## α-GaN, Pd incorporated on the Ga sublattice, charge q = 0, 2S = 3, n_def = 1×10²⁰ cm⁻³
r²SCAN + T-matrix and Boltzmann transport results
remark: this method missed its lab check; leaves out scattering by the defect's spin or reorientation
mean phonon-defect scattering rate from the force-constant change alone (1 THz): 0.037 ns⁻¹
mean phonon-defect scattering rate from the force-constant change alone (1.5 THz): 0.22 ns⁻¹
mean phonon-defect scattering rate from the force-constant change alone (2 THz): 0.86 ns⁻¹
mean phonon-defect scattering rate from the force-constant change alone (3 THz): 13 ns⁻¹
mean phonon-defect scattering rate from the force-constant change alone (4 THz): 89 ns⁻¹
mean phonon-defect scattering rate from the force-constant change alone (6 THz): 42 ns⁻¹

## vacancy-compensated Sr-doped Pca2₁ Hf0.5Zr0.5O2, Sr on 3.12% of cation sites and vacancies on 1.56% of O sites, epitaxially strained to the (111) plane of the polar phase at 0% biaxial strain, in its own lowest-energy orientation, single Zr16Hf15SrO63 SQS
r²SCAN+rVV10 results
volume per cation site: 33.76 Å³
mean in-plane stress (positive if tensile): 0.0 GPa

## gas-phase dissociative electron attachment e⁻ + InMe2(SiCl3) → InMe(SiCl3) + CH3⁻
CCSD(T)//ωB97X-D3(BJ) results
remark: not checked against measurements
thermochemical threshold energy at 0 K: 2.64 eV

## bare In0.5Ga0.5As(110) surface, C atom (bonded to 2 O and C) of intact adsorbed acetic acid, surface concentration Γ = 0.69 nm⁻²
HSE06 ΔSCF on r²SCAN+rVV10 geometries results
remark: not checked against measurements; the alloy is an ordered stand-in; less sure, as electrons probably drifted into a level that the hole pulls down
core-level C 1s binding-energy shift (relative to C bonded to 2 O and C in gaseous AcOH): -1.57 eV

## wet-etch reaction in which HF in water breaks the Si-Si bond of silicon modeled as a Si(SiH3)(OH)2-SiH3 cluster, 4 additional explicit water molecules, 1 M etchant, associative mechanism
ωB97M-V/C-PCM//B3LYP-D4 results
remark: this method missed its lab check; the change with temperature is unreliable
log10 of the Eyring rate per bond in s⁻¹ (80 °C, 1 mol/L of etchant): -0.4

## h-BN, C–C complex (C_N–C_N), at the measured lattice, charge +1, spin 1/2, about C2v symmetry, nucleus: B with 2 N at 1.42 to 1.44 Å and 1 C at 1.54 Å, 1.54 Å from the atom with the most spin, mean of 2 alike
r²SCAN on HSE06 geometries results
remark: in a test radical the isotropic part was over 25% off the all-electron value
isotropic ¹¹B hyperfine coupling a: -13.6 MHz
axial ¹¹B hyperfine coupling b (A∥ = a + 2b): 0.55 MHz

## bare GaAs(111)A-(2×2), reaction Ga(CH3)3(g) → Ga(CH3)2* + CH3* (dissociative adsorption; Ga(CH3)2 goes to the As atom and CH3 to the Ga atom) at two bonded surface atoms (bare Ga and bare As), slab model with a 1.66 nm² lateral cell
ωB97M-V//r²SCAN+rVV10 results
remark: not checked against measurements
adsorption energy before reaction (negative if bound): -0.72 eV
reaction energy (from the separated reactants to the product): -1.19 eV

## interstitial F near the interface of amorphous HfO2 on amorphous InGaZn4O7, 0.4 Å into the amorphous InGaZn4O7 from interface 2, bonded to 2 Hf at charge +1, bonded to 1 Hf at charge -1
TASK results
remark: one site in one model; shallow levels aren't counted; includes a wider rearrangement of the stack; the defect moves or rebonds away from this site; its depth differs with its charge
stable charge with the Fermi level at the VBM of amorphous InGaZn4O7: 1 e
stable charge with the Fermi level at the CBM of amorphous InGaZn4O7: -1 e